Computed values

We ran DFT (PBE) on GeSiO4 (space group Cmmm) (+3% shear strain between [010] and [100]) and found that its elastic strain energy is 2.135 meV per atom and its σ_shear is 2.521 GPa.
When TiVO4 (space group No. 119) ((001) biaxial strain, ε∥ = +1.5%, ε⊥ = 0) is calculated with DFT-LDA, the D(E) averaged from about 0.2 eV below to about 0.2 eV above EF is 0.543 states/eV per atom, the near-EF spin polarization is 82.37 %, the largest atomic spin magnetic moment is 0.764 μ_B, the elastic strain energy is 7.823 meV per atom and the mean in-plane stress (negative in compression) is 7.975 GPa.
When Ta2NbCN2 (space group No. 8) (Cm chemical order, 67% hetero-pairs) is calculated with optB88-vdW (remark: doubtful: it includes the strain energy of another functional's geometry), the ΔHf is -1.04 eV/atom.
We ran MACE-MPA-0 (machine-learned potential) on In10GaSn (space group No. 5) ((001) biaxial strain, ε = +2.4%) and found that its average volume per atom is 26.7 Å^3/atom.
We ran r2SCAN meta-GGA on HfTa2Nb2C5 (space group Imm2) (+3% biaxial strain in the (001) plane) and found that its D(E) averaged from about 0.2 eV below to about 0.2 eV above EF is 0.296 states/eV per atom.
When In3Ag5O4 (space group Cm) (at 10 GPa) is calculated with DFT (PBEsol), the ρ_calc is 8.250 g/cm3, the mean NN distance is 2.055 angstrom, the minimum first-shell coordination distance d_min of Ag is 1.997 angstrom, the longest center-to-vertex distance in the Ag coordination polyhedron is 2.151 angstrom and the volumetric strain is -14.14 %.
When cubic PbF2 ((001) biaxial strain, ε = +1.2%) is calculated with HSE06@PBE, the theoretical smallest valence-to-conduction band gap at the same k-point is 5.864 eV. Experiment gives unstrained PbF2 (CaF2 type, Fm-3m) a band gap of 5.0 eV (approximate).
When Ta4InTe4Se4 (space group No. 216) is calculated with MACE-MPA-0 (machine-learned potential), the average volume per atom is 26.8 Å^3/atom.
We ran DFT (PBEsol) on AlB4N3As2 (space group No. 8) (in the AlB4N3P2 lattice) and found that its D(E) averaged from about 0.2 eV below to about 0.2 eV above EF is 0.184 states/eV per atom.
We ran DFT-LDA on ordered GaP0.5Sb0.5 (space group No. 115) and found that its average volume per atom is 23.5 Å^3/atom.
We ran DFT (PBEsol) on FeNi3 (space group Pmmm) and found that its ρ_calc is 9.093 g/cm3, its mean NN distance is 2.449 angstrom, its a is 2.456 angstrom, its cell length b is 3.492 angstrom, its lattice parameter c is 4.939 angstrom and its mean bond length between the Fe site and its 12 nearest neighbours is 2.469 angstrom.
When ordered K0.5Na0.5GaO2 (space group No. 1) is calculated with WC, the electron effective mass m* is 0.30 m_e.
When LaFe3Si2 (space group No. 191) is calculated with DFT (PBE), the a is 5.304 angstrom, the lattice parameter c is 3.702 angstrom, the ρ_calc is 6.676 g/cm3, the mean NN distance is 2.512 angstrom, the minimum first-shell coordination distance d_min of La is 3.062 angstrom and the longest center-to-vertex distance in the La coordination polyhedron is 3.234 angstrom.
When Be2GaN2Cl (space group No. 187) is calculated with DFT (PBE) (remark: without LO-TO splitting), the highest-frequency Γ mode without LO–TO splitting is 782 cm⁻¹.
When InAlO3 (space group No. 194) (at 1.5 GPa) is calculated with DFT (PBEsol), the a is 3.248 angstrom, the lattice parameter c is 11.88 angstrom, the ρ_calc is 5.810 g/cm3, the mean NN distance is 1.935 angstrom, the minimum first-shell coordination distance d_min of Al is 1.875 angstrom and the longest center-to-vertex distance in the Al coordination polyhedron is 1.879 angstrom.
We ran r2SCAN meta-GGA on GeWO5 (space group No. 107) and found that its average volume per atom is 16.0 Å^3/atom.